| Crystal | Space group | System | Functional | Average distance between Ti and its 5 nearest neighbours [angstrom] |
|---|---|---|---|---|
| triclinic ordered Zr₀.₅Ti₀.₅SiN₂O | #1 | 2/2 superlattice | PBE | 2.145 |